First-principles data

RPBE//rev-vdW-DF2 predicts that CH₃CH(CH₃)CH₃* → CH₃CH(CH₂)CH₃* + H* on Al/Cu-terminated η2-CuAl(001) (axes b < c < a) (remark: not checked against measurements) has a reaction energy with each species adsorbed separately of 0.20 eV. r2SCAN+rVV10 predicts that the reaction O-H* + O-SiCl3* → (O)2SiCl2* + HCl (later ligand exchange; following O-H* + SiCl4 → O-SiCl3* + HCl; the grafted Si is bonded to one O of the surface) on α-cristobalite SiO2(101) with 4.9 single silanols per nm² (1.63 nm² cell) (remark: not checked against measurements) has an overall reaction energy, products separated of 0.29 eV, a reaction energy to the adsorbed products, before desorption of -0.06 eV and a desorption energy of the volatile product of 0.35 eV. r2SCAN on r2SCAN+rVV10 geometries gives the reaction As-Se + NH3 → As-NH2 + H-Se of one molecule with one As-Se bond in vitreous As₂Se₃ (minimum encountered when sampling such bonds) (remark: the same calculation in r2SCAN+rVV10 missed its lab check on reaction energies; a learned potential made the glass) a reaction energy relative to the gas-phase molecule and the pristine glass (negative = exothermic) of 0.66 eV. HSE06-D3(BJ)//r2SCAN+rVV10 predicts that the reaction O-Zr(NEtMe)3* + OH → O-Zr(NEtMe)2(OH)* + NEtMe (ligand's substitution by a radical; following O-H* + Zr(NEtMe)4 → O-Zr(NEtMe)3* + HNEtMe; the grafted Zr is bonded to two O of the surface) on hydroxylated monoclinic ZrO2(-111), with 4.5 bridging OH per nm² (1.33 nm² cell) (remark: not checked against measurements) has an energy of the separated products relative to the separated reactants of -1.76 eV. RPBE//rev-vdW-DF2 predicts that SiH₂I* → SiH₂* + I* on the Sc/Si-terminated ScSi(010) surface (lattice constants c < a < b) (remark: not checked against measurements; a bond is so stretched that an adsorbate may be little more than its pieces) has a reaction energy with each species adsorbed separately of -0.84 eV. RPBE//r2SCAN+rVV10 predicts that the reaction I* + H* → HI(g) (recombinative desorption) at facing atoms of two dimer rows (Ge-I and Sn-H) on otherwise H-covered Ge(001)-2×1 (2.56 nm² cell) (remark: not checked against measurements; its electronic state is in doubt) has an overall reaction energy, products separated of 1.80 eV and a desorption energy of the volatile product of -0.07 eV. optB88-vdW//rev-vdW-DF2 gives the reaction Ir(cod)(Cp)* → Ir(cod)* + (Cp)* on Ir(211) (cod: 1,5-cyclooctadiene) (remark: this method puts whole depositions too far uphill; an adsorbate's ring lies on the surface, and has nearly left its metal) a reaction energy with each species adsorbed separately of -1.79 eV. RPBE//rev-vdW-DF2 predicts that the dissociation SiH₄* → SiH₃* + H* on the mixed Ru/Si-terminated RuSi(110) surface (CsCl structure) precovered with 2.1 tmm per nm² (0.97 nm² cell, tmm: trimethylenemethane) (remark: not checked against measurements; it may split as it lands) has a reaction energy with each species adsorbed separately of -0.12 eV. RPBE//rev-vdW-DF2 gives the surface step Al(CH₃CH(CH₂)CH₃)2(a) → Al(CH₃CH(CH₂)CH₃)(a) + CH₃CH(CH₂)CH₃(a) over the Al-terminated (101̄1) surface of Ni₂Al₃ (remark: this method puts whole depositions too far uphill) a reaction energy with each species adsorbed separately of -0.82 eV. optB88-vdW//rev-vdW-DF2 gives AlCl₃I* → AlCl₃* + I* on θ-CuAl₂(101) (Al/Cu-terminated) (remark: this method puts whole depositions too far uphill) a reaction energy with each species adsorbed separately of -0.66 eV. r2SCAN+rVV10//rev-vdW-DF2 predicts that the reaction Ru(PF3)* → Ru* + PF3* on Al/Ru-terminated RuAl(110) (remark: this method puts whole depositions too far uphill; the slab's lower magnetic state isn't used) has a reaction energy with each species adsorbed separately of -0.65 eV. PBE0-D3(BJ) on r2SCAN+rVV10 geometries predicts that the reaction Si-C + H2S → Si-SH + H-C of one molecule with one Si-C bond in a-SiOCN containing 11 at.% H (Si₄₀O₄₀N₁₈C₁₀H₁₄ cell) (one 1.98 Å bond taken as a low-TS, low-product site, its attacked Si bound to 2 O, 1 N and 1 C and its leaving C bound to 2 H and 2 Si at 97°, 109° and 140° to the bond) (remark: the same calculation in r2SCAN+rVV10 missed its lab check on reaction energies; the glass is a bond-switching model; includes a lasting rearrangement of the glass) has a reaction energy relative to the gas-phase molecule and the pristine glass (negative = exothermic) of -2.70 eV. r2SCAN+rVV10//rev-vdW-DF2 predicts that the reaction H₂O* + O* → 2 OH* on Rh(111) precovered with 11.9 O per nm² (surface cell area 1.01 nm²) (remark: not checked against measurements; the slab's lower magnetic state isn't used) has a reaction energy with each species adsorbed separately of 0.86 eV. rev-vdW-DF2 predicts that the surface reaction Si₃H₈* → SiH₃SiH₂SiH₂* + H* over NiSi(111) (Ni/Si termination) at an iPr-dad coverage of 0.6 per nm² (1.54 nm² cell, iPr-dad: 1,4-diisopropyl-1,4-diazabutadiene) (remark: not checked against measurements; an adsorbed state may be short-lived) has a reaction energy with each species adsorbed separately of -1.27 eV. RPBE//rev-vdW-DF2 predicts that N(CH₃)₂* + SiH₃* formation from SiH₃N(CH₃)₂* on the (210) plane of HfSi with a terminating Si layer (unit cell edges b < c < a) (remark: not checked against measurements) has a reaction energy with each species adsorbed separately of -0.01 eV. RPBE//r2SCAN+rVV10 gives the ligand transfer F* + SiI(CH3)3 → I* + SiF(CH3)3, which hands I to a top Li atom (originally bonded to 5 F) on LiF(100) (1.18 nm² cell) (remark: not checked against measurements; the product has a lower form) a ΔE (separated reactants → separated products) of 0.96 eV and an energy to desorb the gaseous product of 0.02 eV.